{"formula": "ordered In0.5Ga0.5S", "case": "two-dimensional structure, on the lattice of InGaSe2", "xc": "PBE+D3(BJ)", "calculated minimum direct band gap [eV]": 1.258}
{"formula": "Sn3SiO8", "sg": "Immm", "xc": "revPBE", "calculated minimum direct band gap [eV]": 1.565}
{"formula": "ordered BeSe0.25S0.75", "sg": "No. 215", "xc": "revPBE+D3(BJ)", "calculated minimum direct band gap [eV]": 2.596}
{"formula": "Ba2 F1 N1", "sg": "No. 164", "case": "+4.5% biaxial strain in the (0001) plane, other dimensions held", "xc": "GLLB-SC", "calculated minimum direct band gap [eV]": 3.562}
{"formula": "B1 In1 N2", "sg": "No. 39", "xc": "PBE0@PBE", "calculated minimum direct band gap [eV]": 3.809}
{"formula": "Ba1 O3 Ti1", "sg": "No. 38", "xc": "HSE", "calculated minimum direct band gap [eV]": 3.932, "experiment": "Ba1 O3 Ti1 (tetragonal, P4mm): smallest direct gap = 3.05 eV (single crystal, 298 K, from k^2 extrapolation, optical absorption edge)"}
{"formula": "cubic CsGeBr3", "sg": "No. 221", "xc": "GGA-PBE", "calculated minimum direct band gap [eV]": 0.777}
{"formula": "BAl2As2Sb", "sg": "Imm2", "xc": "HSE06@PBE", "calculated minimum direct band gap [eV]": 2.131}
{"formula": "ordered Sn0.5Ge0.5S", "sg": "No. 26", "case": "on the lattice of SnGeSe2", "xc": "r²SCAN", "calculated minimum direct band gap [eV]": 1.767}
{"formula": "PbZrO3", "sg": "Amm2", "case": "+1% biaxial strain in the (010) plane, other dimensions held", "xc": "PW91", "calculated minimum direct band gap [eV]": 2.954}
{"formula": "Au1 Cu3 O1 S1", "sg": "No. 160", "case": "on the lattice of AgCu3OS", "xc": "HSE", "calculated minimum direct band gap [eV]": 1.137}
{"formula": "ordered ZnSe0.4Te0.6", "sg": "No. 119", "xc": "HSE", "calculated minimum direct band gap [eV]": 1.855}